Computed values

1. ScNbO4 (scandium niobate) (I4_1/a), (001) surface plane, film thickness 10.6 Å: r2SCAN E_vac − E_VBM 7.93 eV
2. (111) cubic argentous oxide surface (Pn-3m), film thickness 13.6 Å: PBEsol E_vac − E_VBM 4.94 eV
3. Pt3NiS4 (Pmmm), (110) surface, 12.0 Å film: PBE E_vac − E_VBM 5.36 eV
4. (001) B1 magnesia surface, film thickness 10.6 Å: PBE E_vac − E_VBM 5.23 eV; vs expt.: MgO (Fm-3m): ionisation energy 6.7 eV (MIES)
5. α-arsenic(III) telluride (C2/m), 2D form, layer count 1: PBE+D3(BJ) E_vac − E_VBM 4.68 eV
6. (11-20) PbSnTe2 surface (R-3m), film thickness 8.9 Å: HSE06@PBE E_vac − E_VBM 4.63 eV
7. β-Ge3N4 (P63/m), (0001) surface, 7.8 Å film: HSE06 E_vac − E_VBM 6.75 eV
8. SnGe3S2Se2 (Pm), 2D form, layer count 1: r2SCAN+rVV10 (remark: doubtful) E_vac − E_VBM 5.01 eV
9. LuF3 (lutetium trifluoride) (P-3c1), (0001) surface plane, film thickness 6.8 Å: PBE E_vac − E_VBM 8.81 eV
10. BiSbSeTe2, neutral Sb-on-Bi antisite (next to 3 Se and 3 Te) in a sheet, 20-atom cell: HSE06@PBE (remark: doubtful) E_vac − E_VBM 5.96 eV
11. As2Sb2Se3Te3, 2D form: PBE (remark: doubtful) E_vac − E_VBM 4.86 eV
12. (010) In3PAsSb surface (Cm), film thickness 4.4 Å: SCAN E_vac − E_VBM 5.23 eV
13. Mo3SSe4Te (Cm), sheet, 2 layers: LDA (remark: doubtful) E_vac − E_VBM 5.62 eV
14. Al2O3 (aluminium oxide) (R3m), (11-20) surface plane, film thickness 9.1 Å: HSE06@PBE E_vac − E_VBM 8.05 eV
15. Al5P4As (R3m), (11-20) surface, 3.9 Å film: LDA E_vac − E_VBM 6.11 eV
16. (10-10) wurtzite aluminium phosphide surface (P6_3mc), film thickness 13.4 Å: PBEsol E_vac − E_VBM 5.70 eV